{"formula": "Hf5In3", "sg": "P4/mmm", "case": "(110) surface, 4.3 Å film", "xc": "BLYP", "remark": "doubtful: it includes the strain energy of another functional's geometry", "E_surf [J m⁻²]": 1.1}
{"formula": "AuAg4Zn4", "sg": "I4/mmm", "case": "(110) surface, 12.4 Å film", "xc": "PBEsol", "work function φ [eV]": 4.5}
{"formula": "Mo3Te4", "sg": "R-3", "xc": "MN12-SX", "remark": "doubtful", "calculated gap between the highest occupied and lowest unoccupied levels [eV]": 0.134}
{"formula": "ThCaI6", "sg": "C2/m, #12", "case": "two-dimensional crystal, 3L", "xc": "HISS+SOC", "calculated energy gap [eV]": 3.7}
{"formula": "ZrOTe", "sg": "P4/nmm, #129", "case": "Se_Te center, 1 out of 8", "xc": "r2SCAN", "remark": "doubtful: it includes the strain energy of another functional's geometry", "substitution energy [eV]": -0.8}
{"formula": "BiGa2Sb", "sg": "P-4m2, #115", "xc": "HSE06", "remark": "doubtful: it includes the strain energy of another functional's geometry", "mixing enthalpy with respect to F-43m GaSb and F-43m GaBi [meV atom⁻¹]": 7.243}
{"formula": "TaTlF6", "sg": "Fm-3m, #225", "xc": "SevenNet-l3i5 (machine-learned potential)", "remark": "without LO-TO splitting", "highest Γ-point phonon frequency [cm-1]": 674}
{"formula": "GaSc4GeC2", "sg": "P-6m2, #187", "xc": "MACE-MPA-0 (machine-learned potential)", "E_form [eV atom⁻¹]": -0.6}